Computed values

DFT (r2SCAN) run on amorphous 1:4:1 indium-gallium-zinc oxide, H atom (neighbours Ga at 1.75 Å (which has 4 O), In at 1.95 Å (4 O); nearest O at 2.61 and 2.79 Å) at an O vacancy holding one H (charge +1; as H on metal; the missing O was bonded to 1 In, 1 Ga and 1 Zn; nearest metals Ga at 1.9 Å, In at 2.2 Å, Zn at 2.2 Å, Ga at 3.4 Å and Ga at 3.6 Å) (remark: such values missed their lab check, which had only other elements; a learned potential made the glass) finished: quadrupole coupling C_Q of ²H = 0.061 MHz, field-gradient asymmetry η = 0.21
LAK on r2SCAN geometries run on amorphous In-Zn oxide (In:Zn = 1:1), H atom (neighbours Zn at 1.58 Å (which has 3 O), Zn at 1.88 Å (2 O); nearest O at 2.79 and 2.97 Å) at an O vacancy holding one H (charge -1; as H on metal; the missing O was bonded to 1 In and 2 Zn; nearest metals Zn at 1.8 Å, In at 2.4 Å, Zn at 2.4 Å, In at 3.4 Å and Zn at 3.7 Å) (remark: such values missed their lab check, which had only other elements; a learned potential made the glass; it may ionize in a larger cell; metals trap two of the electrons, and in HSE06 such forms are almost never as stable as charge +1) finished: quadrupole coupling C_Q of ²H = 0.059 MHz, field-gradient asymmetry η = 0.52
HSE06 on r2SCAN geometries run on amorphous 4:1:1 indium-gallium-zinc oxide, H atom (neighbours In at 1.78 Å (which has 4 O), In at 1.93 Å (4 O); nearest O at 2.32 and 2.37 Å; H at 2.16 Å) at an O vacancy holding two H (charge 0; as two H on metals; the missing O was bonded to 3 In; nearest metals In at 2.1 Å, In at 2.2 Å, In at 2.2 Å, In at 3.0 Å and In at 3.4 Å) (remark: such values missed their lab check, which had only other elements; a learned potential made the glass) finished: quadrupole coupling C_Q of ²H = 0.079 MHz, field-gradient asymmetry η = 0.12
LAK on r2SCAN geometries run on amorphous 2:1:2 indium-gallium-zinc oxide, H atom (neighbours Zn at 1.87 Å (which has 3 O), In at 1.97 Å (5 O), In at 2.18 Å (4 O); nearest O at 2.71 and 2.73 Å) at an O vacancy holding one H (charge +1; as H on metal; the missing O was bonded to 2 In and 1 Zn; nearest metals In at 2.0 Å, Zn at 2.1 Å, In at 2.1 Å, Zn at 2.9 Å and Ga at 3.6 Å) (remark: such values missed their lab check, which had only other elements; a learned potential made the glass; the sign means little, as η is near 1) finished: quadrupole coupling C_Q of ²H = 0.035 MHz, field-gradient asymmetry η = 0.96
LAK on r2SCAN geometries run on amorphous 5:1:6 indium-gallium-zinc oxide, H atom (neighbours In at 1.71 Å (which has 4 O), Zn at 2.05 Å (4 O); nearest O at 2.31 and 2.39 Å) at an O vacancy with one H 3.3 Å away (charge -1; as H on metal; the missing O was bonded to 2 In and 2 Zn; the metals nearest to the vacant site are In at 1.6 Å, Zn at 1.8 Å, Zn at 2.0 Å, Zn at 2.3 Å and Zn at 3.6 Å) (remark: such values missed their lab check, which had only other elements; a learned potential made the glass; it may ionize in a larger cell; metals trap two of the electrons, and in HSE06 such forms are almost never as stable as charge +1) finished: quadrupole coupling C_Q of ²H = 0.080 MHz, field-gradient asymmetry η = 0.01
DFT (r2SCAN) run on amorphous In-Ga-O with In:Ga = 1:1, H atom (of a hydroxyl; nearest O at 0.973 and 1.80 Å; its O has In at 2.11 Å (which has 5 O), In at 2.12 Å (6 O)) at interstitial H (charge +1; as a hydroxyl; nearest metals In at 2.7 Å, In at 2.7 Å, In at 2.8 Å, Ga at 3.0 Å and Ga at 3.4 Å) (remark: such values missed their lab check, which had only other elements; a learned potential made the glass) finished: quadrupole coupling C_Q of ²H = 0.265 MHz, field-gradient asymmetry η = 0.07
LAK on r2SCAN geometries run on amorphous 5:1:3 indium-gallium-zinc oxide, H atom (neighbours In at 1.80 Å (which has 4 O), In at 1.99 Å (5 O); nearest O at 2.65 and 2.69 Å) at an O vacancy holding two H (charge 0; as two H on metals; the missing O was bonded to 2 In, 1 Ga and 1 Zn; nearest metals Zn at 2.1 Å, Ga at 2.1 Å, In at 2.2 Å, In at 2.3 Å and In at 3.4 Å) (remark: such values missed their lab check, which had only other elements; a learned potential made the glass) finished: quadrupole coupling C_Q of ²H = 0.078 MHz, field-gradient asymmetry η = 0.07
DFT (r2SCAN) run on amorphous In-Ga-O with In:Ga = 2:1, H atom (of a hydroxyl; nearest O at 0.987 and 1.86 Å; its O has Ga at 1.90 Å (which has 5 O), In at 2.08 Å (5 O)) at interstitial H (charge +1; as a hydroxyl; nearest metals Ga at 2.5 Å, In at 2.7 Å, In at 2.8 Å, Ga at 3.1 Å and In at 3.1 Å) (remark: such values missed their lab check, which had only other elements; a learned potential made the glass; includes a lasting rearrangement of the glass) finished: quadrupole coupling C_Q of ²H = 0.228 MHz, field-gradient asymmetry η = 0.09
HSE06 on r2SCAN geometries run on amorphous 3:1:2 indium-gallium-zinc oxide, H atom (neighbours In at 1.90 Å (which has 5 O), In at 1.95 Å (5 O); nearest O at 2.47 and 2.50 Å) at interstitial H (charge -1; as H on metal; nearest metals In at 1.9 Å, In at 2.0 Å, Zn at 2.3 Å, Zn at 2.8 Å and In at 3.2 Å) (remark: such values missed their lab check, which had only other elements; a learned potential made the glass; usually not the lowest form at this charge; the sign means little, as η is near 1) finished: quadrupole coupling C_Q of ²H = -0.036 MHz, field-gradient asymmetry η = 0.90
DFT (r2SCAN) run on amorphous In-Zn oxide (In:Zn = 1:3), H atom (of a hydroxyl; nearest O at 0.974 and 2.13 Å; its O has Zn at 2.07 Å (which has 4 O), In at 2.22 Å (6 O), In at 2.35 Å (6 O)) at interstitial H (charge +1; as a hydroxyl; nearest metals Zn at 2.4 Å, In at 2.5 Å, Zn at 2.5 Å, In at 2.6 Å and Zn at 3.0 Å) (remark: such values missed their lab check, which had only other elements; a learned potential made the glass) finished: quadrupole coupling C_Q of ²H = 0.278 MHz, field-gradient asymmetry η = 0.03
LAK on r2SCAN geometries run on amorphous InGaZnO4, H atom (neighbours Zn at 1.77 Å (which has 4 O), In at 1.85 Å (4 O); nearest O at 2.45 and 2.54 Å) at an O vacancy holding one H (charge -1; as H on metal; the missing O was bonded to 2 In, 1 Ga and 1 Zn; nearest metals In at 1.8 Å, Zn at 1.9 Å, Ga at 2.3 Å, In at 2.6 Å and Zn at 3.0 Å) (remark: such values missed their lab check, which had only other elements; a learned potential made the glass; it may ionize in a larger cell; metals trap two of the electrons, and in HSE06 such forms are almost never as stable as charge +1) finished: quadrupole coupling C_Q of ²H = 0.041 MHz, field-gradient asymmetry η = 0.83
LAK on r2SCAN geometries run on amorphous In-Ga oxide (In:Ga = 3:1), H atom (neighbours In at 1.73 Å (which has 4 O), In at 2.01 Å (5 O); nearest O at 2.28 and 2.46 Å) at interstitial H (charge -1; as H on metal; nearest metals In at 1.7 Å, In at 2.0 Å, In at 3.0 Å, In at 3.3 Å and In at 3.4 Å) (remark: such values missed their lab check, which had only other elements; a learned potential made the glass; usually not the lowest form at this charge) finished: quadrupole coupling C_Q of ²H = 0.086 MHz, field-gradient asymmetry η = 0.04
DFT (r2SCAN) run on amorphous 2:1:1 indium-gallium-zinc oxide, H atom (neighbours Ga at 1.59 Å (which has 4 O), Zn at 2.00 Å (2 O); nearest O at 2.38 and 2.50 Å) at an O vacancy holding one H (charge -1; as H on metal; the missing O was bonded to 1 In, 1 Ga and 1 Zn; nearest metals Zn at 1.5 Å, Ga at 1.8 Å, In at 2.0 Å, Ga at 2.7 Å and Zn at 3.5 Å) (remark: such values missed their lab check, which had only other elements; a learned potential made the glass; the structure isn't a minimum in HSE06; it may ionize in a larger cell; metals trap two of the electrons, and in HSE06 such forms are almost never as stable as charge +1) finished: quadrupole coupling C_Q of ²H = 0.077 MHz, field-gradient asymmetry η = 0.02
LAK on r2SCAN geometries run on amorphous 1:2:1 indium-gallium-zinc oxide, H atom (neighbours Zn at 1.80 Å (which has 3 O), In at 1.80 Å (4 O); nearest O at 2.58 and 2.69 Å; H at 2.05 Å) at an O vacancy holding two H (charge 0; as two H on metals; the missing O was bonded to 1 In, 1 Ga and 1 Zn; nearest metals Zn at 1.8 Å, Ga at 2.1 Å, In at 2.6 Å, Ga at 3.1 Å and Ga at 3.2 Å) (remark: such values missed their lab check, which had only other elements; a learned potential made the glass) finished: quadrupole coupling C_Q of ²H = 0.072 MHz, field-gradient asymmetry η = 0.18
LAK on r2SCAN geometries run on amorphous In-Ga-Zn oxide (In:Ga:Zn = 3:2:1), H atom (of a hydroxyl; nearest O at 1.008 and 1.63 Å; its O has Ga at 1.99 Å (which has 5 O), In at 2.25 Å (6 O), In at 2.28 Å (6 O)) at interstitial H (charge +1; as a hydroxyl; nearest metals In at 2.6 Å, In at 2.6 Å, Ga at 2.6 Å, Ga at 2.7 Å and In at 3.0 Å) (remark: such values missed their lab check, which had only other elements; a learned potential made the glass) finished: quadrupole coupling C_Q of ²H = 0.176 MHz, field-gradient asymmetry η = 0.08
LAK on r2SCAN geometries run on amorphous In-Ga oxide (In:Ga = 1:5), H atom (neighbours Ga at 1.69 Å (which has 2 O), In at 1.92 Å (4 O); nearest O at 2.55 and 2.61 Å) at an O vacancy with one H 2.8 Å away (charge -1; as H on metal; the missing O was bonded to 3 Ga; the metals nearest to the vacant site are Ga at 1.5 Å, Ga at 1.7 Å, Ga at 2.2 Å, Ga at 3.2 Å and Ga at 3.3 Å) (remark: such values missed their lab check, which had only other elements; a learned potential made the glass; metals trap two of the electrons, and in HSE06 such forms are almost never as stable as charge +1) finished: quadrupole coupling C_Q of ²H = 0.068 MHz, field-gradient asymmetry η = 0.34
DFT (r2SCAN) run on amorphous In-Ga-O with In:Ga = 1:2, H atom (neighbours Ga at 1.52 Å (which has 3 O); nearest O at 2.22 and 2.63 Å) at an O vacancy holding one H (charge -1; as H on metal; the missing O was bonded to 2 In and 2 Ga; nearest metals In at 1.8 Å, Ga at 2.0 Å, In at 2.1 Å, Ga at 2.5 Å and Ga at 3.7 Å) (remark: such values missed their lab check, which had only other elements; a learned potential made the glass; metals trap two of the electrons, and in HSE06 such forms are almost never as stable as charge +1) finished: quadrupole coupling C_Q of ²H = 0.090 MHz, field-gradient asymmetry η = 0.04
DFT (r2SCAN) run on amorphous 1:1:4 indium-gallium-zinc oxide, H atom (of a hydroxyl; nearest O at 0.964 and 2.78 Å; its O has Zn at 2.04 Å (which has 4 O), Zn at 2.16 Å (6 O), Zn at 2.19 Å (4 O)) at interstitial H (charge -1; as a hydroxyl; nearest metals Zn at 2.5 Å, Zn at 2.7 Å, Zn at 2.8 Å, Zn at 2.8 Å and Ga at 3.0 Å) (remark: such values missed their lab check, which had only other elements; a learned potential made the glass; metals trap two of the electrons, and in HSE06 such forms are almost never as stable as charge +1) finished: quadrupole coupling C_Q of ²H = 0.312 MHz, field-gradient asymmetry η = 0.03
HSE06 on r2SCAN geometries run on amorphous In-Zn oxide (In:Zn = 1:5), H atom (of a hydroxyl; nearest O at 1.001 and 1.69 Å; its O has Zn at 2.03 Å (which has 4 O), Zn at 2.04 Å (4 O), In at 2.42 Å (6 O)) at interstitial H (charge -1; as a hydroxyl; nearest metals Zn at 2.4 Å, Zn at 2.4 Å, In at 2.6 Å, Zn at 2.7 Å and In at 2.9 Å) (remark: such values missed their lab check, which had only other elements; a learned potential made the glass; it may ionize in a larger cell; metals trap two of the electrons, and in HSE06 such forms are almost never as stable as charge +1) finished: quadrupole coupling C_Q of ²H = 0.190 MHz, field-gradient asymmetry η = 0.03
LAK on r2SCAN geometries run on amorphous 1:3:6 indium-gallium-zinc oxide, H atom (neighbours Zn at 1.63 Å (which has 3 O), Zn at 1.79 Å (3 O); nearest O at 2.55 and 2.68 Å) at an O vacancy holding one H (charge -1; as H on metal; the missing O was bonded to 4 Zn; nearest metals Zn at 1.6 Å, Zn at 1.8 Å, Zn at 1.8 Å, Zn at 2.3 Å and Zn at 3.1 Å) (remark: such values missed their lab check, which had only other elements; a learned potential made the glass; metals trap two of the electrons, and in HSE06 such forms are almost never as stable as charge +1) finished: quadrupole coupling C_Q of ²H = 0.070 MHz, field-gradient asymmetry η = 0.30
LAK on r2SCAN geometries run on amorphous 3:1:1 indium-gallium-zinc oxide, H atom (of a hydroxyl; nearest O at 0.979 and 1.76 Å; its O has Zn at 2.05 Å (which has 5 O), In at 2.21 Å (5 O), In at 2.50 Å (7 O)) at interstitial H (charge -1; as a hydroxyl; nearest metals Zn at 2.6 Å, In at 2.9 Å, In at 2.9 Å, Ga at 3.0 Å and In at 3.1 Å) (remark: such values missed their lab check, which had only other elements; a learned potential made the glass; it may ionize in a larger cell; metals trap two of the electrons, and in HSE06 such forms are almost never as stable as charge +1) finished: quadrupole coupling C_Q of ²H = 0.247 MHz, field-gradient asymmetry η = 0.02
LAK on r2SCAN geometries run on amorphous In-Ga-Zn oxide (In:Ga:Zn = 2:3:1), H atom (neighbours In at 1.83 Å (which has 5 O), In at 2.10 Å (5 O); nearest O at 2.49 and 2.59 Å) at an O vacancy holding two H (charge 0; as two H on metals; the missing O was bonded to 1 In and 2 Ga; nearest metals Ga at 1.8 Å, In at 2.2 Å, Ga at 2.4 Å, Ga at 3.4 Å and Ga at 3.8 Å) (remark: such values missed their lab check, which had only other elements; a learned potential made the glass) finished: quadrupole coupling C_Q of ²H = 0.039 MHz, field-gradient asymmetry η = 0.65
LAK on r2SCAN geometries run on amorphous Ga-Zn oxide (Ga:Zn = 1:5), H atom (of a hydroxyl; nearest O at 0.994 and 1.74 Å; its O has Zn at 2.00 Å (which has 4 O), Zn at 2.00 Å (4 O), Zn at 2.20 Å (3 O)) at interstitial H (charge -1; as a hydroxyl; nearest metals Zn at 2.3 Å, Zn at 2.3 Å, Zn at 2.4 Å, Zn at 2.6 Å and Zn at 2.9 Å) (remark: such values missed their lab check, which had only other elements; a learned potential made the glass; it may ionize in a larger cell; metals trap two of the electrons, and in HSE06 such forms are almost never as stable as charge +1; includes a lasting rearrangement of the glass) finished: quadrupole coupling C_Q of ²H = 0.204 MHz, field-gradient asymmetry η = 0.02
LAK on r2SCAN geometries run on amorphous Ga-Zn oxide (Ga:Zn = 5:1), H atom (of a hydroxyl; nearest O at 0.991 and 1.83 Å; its O has Ga at 1.89 Å (which has 4 O), Ga at 1.90 Å (4 O)) at interstitial H (charge +1; as a hydroxyl; nearest metals Ga at 2.4 Å, Ga at 2.5 Å, Ga at 2.7 Å, Ga at 3.1 Å and Ga at 3.4 Å) (remark: such values missed their lab check, which had only other elements; a learned potential made the glass; includes a lasting rearrangement of the glass) finished: quadrupole coupling C_Q of ²H = 0.219 MHz, field-gradient asymmetry η = 0.08